DFT results

orthorhombic CdZn₂S₃(100) surface (Imm2), 5.8 Å film / r2SCAN+D4 / ionization potential 6.16 eV
trigonal NaCuBrI(112̄0) surface (P3m1), 8.7 Å film / DFT-HSE06 / γ_surf 0.09 J m⁻²
monoclinic Ti₄MnCo (P2/m) / DFT (LDA) / electronic density of states near the Fermi level (within about 0.4 eV) 1.200 states/eV per atom
trigonal ScIn₂N₃ (P3̄m1), Ti_{Sc} center, 1 in 4 / mBEEF (remark: doubtful: it includes the strain energy of another functional's geometry) / ΔE_sub 1.84 eV
monoclinic SnGe₅ (P2₁/m) / DFT-r2SCAN / lattice parameter a 7.155 Å / b-axis lattice constant 4.120 Å / c 10.09 Å
monoclinic CaAg₂ZnF₈ (C2/m), Vac_{Ag}⁰ center, 24-atom cell, from the pure elements / DFT-r2SCAN / energy of formation 2.78 eV
tetragonal RuGeSi(001) surface (P4/nmm), 10.7 Å film / r2SCAN-L / γ_surf 0.98 J m⁻²
Sc₂ZrIn, (100) surface slab, about 13 Å thick ({110} on the underlying tetragonal axes), with Ti for the outermost Sc / HISS / E_vac − EF 3.77 eV
orthorhombic BaCu₂Ga₅(010) surface (Immm), 17.7 Å film / optPBE-vdW / electronic density of states near the Fermi level (within about 0.2 eV) 0.347 states/eV per atom
CaF2 (Fm-3m), (311) surface, 16.3 Å film / HISS / CBM depth below vacuum 1.10 eV
BaTaRuAs2 (I-4m2), Sb substituting for As, 1 in 10 / DFT-HSE06 / electronic density of states near the Fermi level (within about 0.4 eV) 0.364 states/eV per atom
tetragonal Ti₄Fe₅Al (P4/mmm) / SevenNet-l3i5 (machine-learned potential) / elastic stiffness coefficient c44 57.58 GPa / Poisson's ratio (Voigt–Reuss–Hill average) 0.344 / longitudinal acoustic velocity (polycrystalline average) 6.903 km/s / transverse wave speed cT in a polycrystalline solid 3.365 km/s / θD from the mean sound velocity 483.1 K
orthorhombic Ti₅Ru₆Al (Immm), Ti_{Ru}⁰ center (next to 2 Al and 6 Ti), 24-atom cell / DFT-r2SCAN / average outward displacement of the defect's nearest neighbors 0.064 Å / maximum atomic displacement in the host lattice 0.076 Å
monoclinic ordered Hf₁.₅Zr₀.₅Ni₂GaBi (C2) / DFT-r2SCAN / volume 18.3 Å³ per atom
monoclinic VSn₂S₄Se₂ (C2/m), two-dimensional crystal, 2 layers / DFT (LDA) / E_vac − EF 5.98 eV
tetragonal VCr₂Mn₃ (P4/mmm) / DFT-PBEsol / E_f -0.08 eV atom⁻¹
orthorhombic Ti₂GaSi₃(010) surface (Amm2), 5.3 Å film / PET-OMAD-S (machine-learned potential) / γ_surf 2.12 J m⁻²
ZrSiS (P4/nmm), Zn substituting for Si, 1 in 8 / SCAN (remark: doubtful: it includes the strain energy of another functional's geometry) / ΔE_sub 0.72 eV
tetragonal La₃Sn₄Bi (I4/mcm), Sb_{Bi} center, 1 in 4 / DFT-r2SCAN / electronic density of states near the Fermi level (within about 0.4 eV) 0.528 states/eV per atom
tetragonal Co₂NiAl(100) surface (I4̄m2), 7.3 Å film / mBEEF / electronic density of states near the Fermi level (within about 0.2 eV) 0.600 states/eV per atom / spin polarization near the Fermi level -41.69 % / largest local magnetic moment (spin contribution) 1.889 μ_B
SrPb2Te2Se (C2/m) / DFT-r2SCAN / volume 33.9 Å³ per atom
tetragonal Ti₄Rh₂Pt₂CuAg₃Al₄ (I4̄2m) / DFT-PBEsol / computed electronic band gap 0.00 eV
triclinic Bi₄Y₃InO₁₂ (P1) / DFT-PBEsol / volume 14.8 Å³ per atom
roterbärite (CuPdBiSe₃), (010) face, 7.9 Å film / DFT-HSE06 / computed electronic band gap 0.93 eV
monoclinic ordered ZnSiAs₀.₅P₁.₅ (C2) / mBEEF (remark: doubtful: the cell isn't fully relaxed) / computed electronic band gap 1.76 eV
tetragonal AgCu₄ (P4/nmm) / DFT-r2SCAN (remark: doubtful: it relaxed to a cell whose proportions differ from the given one's by over 8%) / electronic density of states near the Fermi level (within about 0.2 eV) 0.295 states/eV per atom
tetragonal Ti₂NiZn₅(100) surface (I4/mmm), 3.8 Å film / DFT-r2SCAN (remark: doubtful) / spin polarization near the Fermi level -27.80 %
TaMoSi (P-62m) / r2SCAN+SOC (remark: doubtful: it includes the strain energy of another functional's geometry) / E_f -0.57 eV atom⁻¹
triclinic Cu₈GaAl₂(100) surface (P1̄), 10.6 Å film / DFT-PBEsol / E_vac − EF 4.54 eV
Mg2ZnS2Se (Cmc21), (100) surface, 11.9 Å film / PET-MAD-S 1.6+D3(BJ) (machine-learned potential) / γ_surf 0.77 J m⁻²
stannite Cu₂CdSnS₄ (I4̄2m), Mo_{Sn} center, 1 in 5 / PET-OMat-S (machine-learned potential) / ΔE_sub 0.66 eV
CaPtAl, (101̄0) surface slab, about 12 Å thick (on the ordered crystal's own axes), with Zr for the outermost Ca / DFT-r2SCAN / electronic density of states near the Fermi level (within about 0.2 eV) 0.515 states/eV per atom